First-principles data

CH3CH2CH3 adsorbed on Sc/Si-terminated ScSi(010) (axes c < a < b) by RPBE//rev-vdW-DF2 (remark: the same calculation in rev-vdW-DF2 missed its lab check; the program warned about an electronic state) → adsorbate binding energy (negative = attractive) 0.14 eV, formation energy relative to CH4(g) and H2(g) 1.74 eV
SiCl2 adsorbed on Si-terminated tetragonal MoSi2(112) precovered with 3.2 CH per nm², 1.24 nm² cell by optB88-vdW//rev-vdW-DF2 (remark: the same calculation in rev-vdW-DF2 missed its lab check on clean surfaces; the surface itself rearranges) → adsorbate binding energy (negative = attractive) -2.44 eV, adsorption energy relative to that on the clean surface (positive = destabilized) -0.33 eV
gaseous RhF(CO)2, name: dicarbonylfluororhodium by binary-encounter-Bethe (BEB) theory on Hartree-Fock orbitals with an ωB97M-V threshold (remark: not checked against measurements; Hartree-Fock's electronic state may differ from DFT's) → electron-impact ionisation rate coefficient for Maxwellian electrons at kT = 2 eV 1.5e-16 m³/s, electron-impact ionisation rate coefficient for Maxwellian electrons at kT = 3 eV 1.3e-15 m³/s, electron-impact ionisation rate coefficient for Maxwellian electrons at kT = 5 eV 9.3e-15 m³/s, electron-impact ionisation rate coefficient for Maxwellian electrons at kT = 10 eV 5.6e-14 m³/s
theta-aluminium oxide, Vac(O)-mediated F(O) diffusion, path: the lowest for long-range travel along one line, charge +3 by r2SCAN (remark: the pair may not be bound; a rival form or path lies close; not checked against measurements) → migration barrier at a hydrostatic volumetric strain of -1.5% 1.856 eV, migration barrier at a hydrostatic volumetric strain of +1.5% 1.796 eV, migration energy at -2% biaxial strain in the (001) plane 1.889 eV, migration energy at +2% biaxial strain in the (001) plane 1.804 eV, diffusion barrier under uniaxial [100] loading, strain -1% 1.720 eV, diffusion barrier under uniaxial [100] loading, strain +1% 1.933 eV
a-InGaZnO (In:Ga:Zn = 4:2:3), Zn atom (neighbours O at 1.93, 1.95, 2.02 and 2.05 Å; nearest metal In at 3.04 Å; 2.35 Å from the defect) at interstitial H (charge +1; as a hydroxyl; nearest metals Zn at 2.4 Å, Zn at 2.5 Å, Ga at 2.6 Å, In at 2.7 Å and In at 2.8 Å) by LAK ΔSCF on r²SCAN geometries (remark: not checked against measurements; a learned potential made the glass; without the cell's charged background, about 0.2 eV higher per unit of positive charge) → Zn 2p core-level binding energy shift relative to the Zn average in the defect-free film 0.30 eV
a-InGaZnO (In:Ga:Zn = 2:3:1), Ga atom (bonded to 4 O; 2.65 Å from the defect) at interstitial H (charge -1; as a hydroxyl; nearest metals Ga at 2.5 Å, Ga at 2.7 Å, In at 2.8 Å, In at 3.0 Å and Ga at 3.2 Å) by LAK on r²SCAN geometries (remark: such values missed their lab check; a learned potential made the glass; it may ionize in a larger cell; metals trap two of the electrons, and in HSE06 such forms are almost never as stable as charge +1) → NQCC C_Q for Ga-71 16.5 MHz
amorphous phase of InGaZnO4 (270 K/ps quench), O atom (bonded to 2 In and 2 Ga; 3.58 Å from the defect) at interstitial H (charge +1; as a hydroxyl; nearest metals Zn at 2.3 Å, In at 2.6 Å, Ga at 2.6 Å, Zn at 2.7 Å and In at 3.0 Å) by HSE06 on r²SCAN geometries (remark: such values missed their lab check; a learned potential made the glass) → ¹⁷O quadrupolar coupling constant C_Q 4.67 MHz
wurtzite AlN [P63mc], V on Al's site, charge +2, no free-carrier scattering, 1e20 defects/cm³ by PBEsol (partly with r²SCAN force constants) + T-matrix and Boltzmann transport (remark: the same calculation in r2SCAN missed its lab check on dopants that give free carriers; the defect's scattering is probably a little low) → average phonon-defect relaxation rate 1/τ at 2 THz, force-constant change only 0.21 ns⁻¹, average phonon-defect relaxation rate 1/τ at 3 THz, force-constant change only 1.0 ns⁻¹, average phonon-defect relaxation rate 1/τ at 4 THz, force-constant change only 2.9 ns⁻¹, average phonon-defect relaxation rate 1/τ at 6 THz, force-constant change only 15 ns⁻¹, average phonon-defect relaxation rate 1/τ at 8 THz, force-constant change only 47 ns⁻¹, average phonon-defect relaxation rate 1/τ at 12 THz, force-constant change only 90 ns⁻¹
hydroxylated monoclinic HfO2(-111) surface (2.3 terminal OH/nm², 2.3 bridging OH/nm²), surface O atom (bonded to Hf, and to Hf of the adsorbate; level with the adsorbate-free surface's top heavy atom) beside the adsorbed product of the step O-H* + O-Hf(NEtMe)3* → (O)2Hf(NEtMe)2* + HNEtMe (earlier: Hf(NEtMe)4 binds at O-H and loses NEtMe as HNEtMe), areal coverage of 0.76 per square nanometer by r²SCAN+rVV10 (remark: the product may have lower forms) → d_O-Hf 2.02 Å, substrate–adsorbate bond distance d(O–Hf) 1.90 Å
one Sr atom on a perfect, vacancy-free 1H-MoSe2 ML sheet (freestanding), TS for passing through the sheet by r²SCAN+rVV10 → E_def(sheet) 6.81 eV
Mn/1H-MoTe2 free-standing monolayer with one Te2 double vacancy, both Te atoms of a column removed (one Mn atom), TS for passing through the sheet by r²SCAN+rVV10 → out-of-plane distance from the centre plane of the sheet 0.53 Å, net Bader charge of Mn 0.35 e, Hirshfeld moment on Mn 3.39 μ_B, net magnetic moment (spin) 1 μ_B, shortest Mn-Mo distance 2.33 Å, shortest Mn-Te distance 2.74 Å
the reaction CH3CH* → CH3* + CH* on Ru(10-11) by r²SCAN+rVV10//rev-vdW-DF2 (remark: not checked against measurements) → Δ_rE for separately adsorbed species -1.09 eV
HCl/SiO2(0001) (α-quartz, 2.8 molecules nm⁻² adsorbed on the clean siloxane-bridged surface), surface unit cell of 1.44 nm² by rev-vdW-DF2//r²SCAN+rVV10 (remark: a rebuilt layer, which a real surface needn't reach) → change in the vacuum level from the unmodified surface, with potentials aligned deep in the slab -0.14 eV
a-InGaO (In:Ga = 3:1), O atom (bonded to 4 In; 3.75 Å from the defect) at an O vacancy (charge 0; the missing O was bonded to 3 In and 1 Ga; nearest metals Ga at 1.5 Å, In at 1.8 Å, In at 2.4 Å, In at 3.3 Å and Ga at 3.3 Å) by r2SCAN (remark: such values missed their lab check; a learned potential made the glass) → ¹⁷O quadrupolar coupling constant C_Q -1.68 MHz, EFG asymmetry parameter η 0.56
chlorine-covered (111) surface of silicon, reaction SiH3(g) + Cl* → SiH3Cl(g) (abstraction by a radical) at a surface Si atom, 1.15 nm² surface cell by HSE06-D3(BJ)//r²SCAN+rVV10 with a ωB97M-V cluster correction (remark: r2SCAN+rVV10 missed its lab check on barriers; a barrierless path may exist) → activation energy from the adsorbed state 0.28 eV, transition-state energy relative to the separated reactants 0.12 eV, reverse barrier from the adsorbed products 1.03 eV, overall activation energy (maximum energy increase from any state to any later state, including desorption) 0.34 eV
gaseous Ge(OMe), name: methoxogermanium by binary-encounter-Bethe (BEB) theory on Hartree-Fock orbitals with an ωB97M-V threshold (remark: not checked against measurements) → electron-impact total ionization cross section (TICS) at 8 eV 0.316 Å², electron-impact total ionization cross section (TICS) at 10 eV 0.823 Å², electron-impact total ionization cross section (TICS) at 12 eV 1.27 Å², electron-impact total ionization cross section (TICS) at 15 eV 2.21 Å², electron-impact total ionization cross section (TICS) at 20 eV 3.83 Å², electron-impact total ionization cross section (TICS) at 30 eV 6.13 Å²
the aqueous equilibrium [CrO2F2(OH)]⁻ + HF ⇌ [CrO2F3]⁻ + H2O by PBE0-D3(BJ)/SMD//B3LYP-D4 with 12 explicit outer waters (remark: not checked against measurements, and ωB97M-V/SMD's mean absolute error on binding constants is 1.8 log units) → log K at 25 °C -0.2
the reaction SiN(CH3)2* → N(CH3)2* + Si* on Si-terminated PtSi(011) (axes b < a < c) by harmonic transition-state theory on rev-vdW-DF2 (remark: this method missed its lab check on barriers) → lg(k_fwd/s⁻¹) at 200 °C 11.2, lg(k_fwd/s⁻¹) at 300 °C 11.6, lg(k_fwd/s⁻¹) at 400 °C 11.8, log10 of the reverse reaction rate per site in s⁻¹ at unit coverages and 300 °C 9.4
amorphous SiBCN with 8% H (modelled as Si28B24N54C8H10), reaction B-C + H2 → B-H + H-C of one molecule with one B-C bond, at one 1.55 Å bond picked as typical, with the attacked B bonded to 2 N and 1 C, and the leaving C to 2 B and 2 Si at angles of 99°, 111° and 118° to the bond, before the molecule comes by r²SCAN+rVV10 (remark: the glass is a bond-switching model) → Bader charge on B at the site of attack 2.18 e, net atomic charge of the leaving C from Bader analysis -2.74 e
an antiparallel bilayer of BN in Ab Ba stacking, sites lettered from the bottom, anions in capitals by LDA (remark: not checked against measurements) → VBM energy with the top-side vacuum level set to zero -6.114 eV, E_C − E_vac,top -1.812 eV
vitreous Si4O5N2, one N2 molecule, bottleneck of one simulation cell, ring of 7 Si + 3 N + 4 O, centred 2.18 Å from the closest atom of the pristine glass, closest contact N···O 2.36 Å by r²SCAN+rVV10 (remark: a learned potential made the glass) → length of the jump through the saddle point 7.3 Å, Δr_max of the glass atoms (initial to final state of the jump) 0.2 Å, barrier height of that single hop above the higher of its two minima, at coarser numerical settings 1.77 eV, energy barrier for that single jump from its lower-energy side at coarser settings 2.32 eV
(0001)-oriented β-Si3N4 with surface concentrations of 6.0 × 10¹⁴ NH2/cm² and 6.0 × 10¹⁴ NH/cm², N atom (in CH5InN; bonded to 2 H and In; accepting 2 H bonds from N) of the adsorbed product of the step N-InMe2* + NH3 → N-InMe(NH2)* + CH4 (earlier: InMe3 binds at N-H and loses Me as CH4), areal coverage of 0.67 per square nanometer by r²SCAN ΔSCF on r²SCAN+rVV10 geometries (remark: its lab check passed, but had no case like this; the product may have lower forms) → binding energy E_b of the nitrogen 1s level with respect to the vacuum level of the surface without adsorbates (calibrated to one measured line) 401.63 eV, ΔBE(N 1s) vs. the substrate peak 1.21 eV, N 1s core-level shift excluding final-state screening, relative to the same line of the substrate 0.55 eV, final-state contribution to the N 1s core-level shift relative to the substrate peak 0.66 eV
reaction CF3C(O)2CHC(CF3)O* → hfac* + O* on Ir(211), hfac: hexafluoroacetylacetonate by harmonic transition-state theory on RPBE//rev-vdW-DF2 → lg(k_fwd/s⁻¹) at 200 °C 2.0, lg(k_fwd/s⁻¹) at 300 °C 4.0, lg(k_fwd/s⁻¹) at 400 °C 5.4, log10 of the reverse reaction rate per site in s⁻¹ at unit coverages and 300 °C -8.0
SiH3(NMe2) adsorbed on hydroxylated hexagonal La2O3(0001), with 10.0 OH per nm², adsorbed without dissociation, 0.83/nm² by r²SCAN+rVV10 (remark: one of several forms of this termination; the surface is metastable, as it has a lower form) → shortest H(adsorbate)-La(surface) bond length 2.50 Å, shortest Si(adsorbate)-O(surface) bond length 1.75 Å, minimum H-bond length, surface O-H···N (H···acceptor distance) 1.99 Å, maximum change in Si–H bond length upon adsorption 0.110 Å, maximum change in Si–N bond length upon adsorption 0.066 Å
aqueous half-reaction [WO2Cl2(H2O)2] + H⁺ + e⁻ ⇌ [WOCl2(OH)(H2O)2] by LC-ωPBE-D3(BJ)/SMD//B3LYP-D4 with no outer waters (remark: the same calculation in ωB97M-V/SMD missed its lab check; the method's mean absolute error on like measurements is 0.44 V) → standard-state reduction potential referenced to SHE 0.13 V
tetragonal (P42/nmc) HfO2 with Al on 6.25% of the cation sites, Ti on 3.12% of the cation sites and compensating vacancies on 1.56% of the O sites, stress-free, one quasi-random Hf29Al2TiO63 cell by r2SCAN (remark: not checked against measurements; the tetragonal cell is distorted, and is tetragonal only on average) → pseudocubic short-axis length 5.046 Å, length of the middle pseudocubic axis 5.055 Å, long-axis lattice parameter of the pseudocubic cell 5.194 Å
gas-phase dissociative electron attachment e⁻ + AlH2Et → AlHEt⁻ + H by r²SCAN-D4//ωB97X-D3(BJ) (remark: not checked against measurements) → thermodynamic threshold energy at 0 K 2.57 eV
F–H bond cleavage in adsorbed HF on Rh(211), leaving F* and H* by rev-vdW-DF2 (remark: not checked against measurements) → Δ_rE for separately adsorbed species -0.64 eV
an isolated pair of neutral N and Os atoms, lowest electronic state found, spin-unrestricted by scalar-relativistic r²SCAN → expectation value of the total spin-squared operator S² at r = 0.2 Å 0.76, expectation value of the total spin-squared operator S² at r = 0.25 Å 0.76, expectation value of the total spin-squared operator S² at r = 0.3 Å 0.76, expectation value of the total spin-squared operator S² at r = 0.35 Å 0.77, expectation value of the total spin-squared operator S² at r = 0.4 Å 0.77, expectation value of the total spin-squared operator S² at r = 0.45 Å 0.76
initially bare Cu(110), after adsorbing 2.8 S per nm², removal of one surface atom as Cu(g), 0.72 nm² cell by RPBE//r²SCAN+rVV10 (remark: not checked against measurements; an upper bound) → E_rem, lowest value among the sites found, any ligands sourced from the surface 3.23 eV
Hf0.5Zr0.5O2 in the tetragonal P42/nmc phase with 12.5% cerium substitution on the cation sublattice, -2% biaxial strain relative to the polar phase's (001) plane, lowest-energy orientation for this phase, one Hf14Zr14Ce4O64 SQS cell by PBEsol (remark: not checked against measurements) → pseudocubic short-axis length 4.985 Å, length of the middle pseudocubic axis 5.171 Å, long-axis lattice parameter of the pseudocubic cell 5.217 Å
gaseous CF3CH2CF3, name: 1,1,1,3,3,3-hexafluoropropane by binary-encounter-Bethe (BEB) theory on Hartree-Fock orbitals with an ωB97M-V threshold (remark: not checked against measurements; its ionization threshold is unsure) → electron-impact total ionization cross section (TICS) at 15 eV 0.0429 Å², electron-impact total ionization cross section (TICS) at 20 eV 0.606 Å², electron-impact total ionization cross section (TICS) at 30 eV 3.46 Å², electron-impact total ionization cross section (TICS) at 50 eV 7.27 Å², electron-impact total ionization cross section (TICS) at 70 eV 9.06 Å², electron-impact total ionization cross section (TICS) at 100 eV 10.0 Å²